DFT results

We ran HSE12s on Rh2CoNi5Ag4 (space group P1) (remark: doubtful: it includes the strain energy of another functional's geometry) and found that its ΔE_mix vs. Cm RhCo3Ag2 and Cm RhNi3Ag2 is 6.220 meV/atom.
When RhCoNi2Ag2 (space group #1) is calculated with PET-OMat-S (machine-learned potential), the ΔE_mix vs. Cm RhCo3Ag2 and Cm RhNi3Ag2 is 6.283 meV/atom.